ordered Cs0.5K0.5Cl0.5I0.5 (P4/mmm) by PET-OMAD-S (machine-learned potential) → mixing energy relative to K2ClI and Cs2ClI in the P4/mmm structure 38.44 meV per atom